DFT results

Calculations on Al(dmap)Cl2 adsorbed on Al/Cu-terminated η2-CuAl(001) (axes b < c < a) (dmap: 1-dimethylamino-2-propoxide) with rev-vdW-DF2 (remark: this method missed its lab check on binding energies) yield an adsorption free energy in the harmonic approximation at 200 °C and 10 Pa of -0.55 eV, an adsorption free energy in the harmonic approximation at 300 °C and 10 Pa of -0.26 eV and an adsorption free energy in the harmonic approximation at 400 °C and 10 Pa of 0.03 eV. Calculations on IrF6 adsorbed on Ir(100) with RPBE//rev-vdW-DF2 (remark: the same calculation in rev-vdW-DF2 missed its lab check on binding energies) yield an adsorption free energy in the harmonic approximation at 200 °C and 10 Pa of 0.19 eV, an adsorption free energy in the harmonic approximation at 300 °C and 10 Pa of 0.44 eV and an adsorption free energy in the harmonic approximation at 400 °C and 10 Pa of 0.68 eV. Calculations on CH2CHNH2 adsorbate on Ni2Al3(10-11), Al-terminated with RPBE//rev-vdW-DF2 (remark: the same calculation in rev-vdW-DF2 missed its lab check on binding energies) yield an adsorption free energy in the harmonic approximation at 200 °C and 10 Pa of -0.13 eV, an adsorption free energy in the harmonic approximation at 300 °C and 10 Pa of 0.16 eV and an adsorption free energy in the harmonic approximation at 400 °C and 10 Pa of 0.44 eV. Calculations on CF3CHO adsorbed on the Rh(100) surface with optB88-vdW//rev-vdW-DF2 (remark: the same calculation in rev-vdW-DF2 missed its lab check on binding energies) yield an adsorption free energy in the harmonic approximation at 200 °C and 10 Pa of -0.15 eV, an adsorption free energy in the harmonic approximation at 300 °C and 10 Pa of 0.14 eV and an adsorption free energy in the harmonic approximation at 400 °C and 10 Pa of 0.42 eV. Calculations on the cyclo[C(CO)CHCHCHCH] surface species on platinum (111) with rev-vdW-DF2 (remark: this method missed its lab check on binding energies) yield an adsorption free energy in the harmonic approximation at 200 °C and 10 Pa of -1.73 eV, an adsorption free energy in the harmonic approximation at 300 °C and 10 Pa of -1.42 eV and an adsorption free energy in the harmonic approximation at 400 °C and 10 Pa of -1.11 eV. Calculations on Al(N(CH3)2)2(Me-amd) adsorbed on Al-terminated θ-CuAl2(001) (Me-amd: N,N'-dimethylacetamidinate) with optB88-vdW//rev-vdW-DF2 (remark: the same calculation in rev-vdW-DF2 missed its lab check on binding energies) yield an adsorption free energy in the harmonic approximation at 400 °C and 10 Pa of 0.06 eV. Calculations on Al(Me-amd)(C2H5)2/Al3Sc(111) (Al/Sc termination) (Me-amd: N,N'-dimethylacetamidinate) with r2SCAN+rVV10//rev-vdW-DF2 (remark: the same calculation in rev-vdW-DF2 missed its lab check on binding energies) yield an adsorption free energy in the harmonic approximation at 200 °C and 10 Pa of 0.17 eV. With r2SCAN+rVV10//rev-vdW-DF2, we obtain for CH3 on Al-terminated D0₂₃-ZrAl3(110) (remark: the same calculation in rev-vdW-DF2 missed its lab check on binding energies) an adsorption free energy in the harmonic approximation at 200 °C and 10 Pa of -0.88 eV, an adsorption free energy in the harmonic approximation at 300 °C and 10 Pa of -0.65 eV and an adsorption free energy in the harmonic approximation at 400 °C and 10 Pa of -0.44 eV.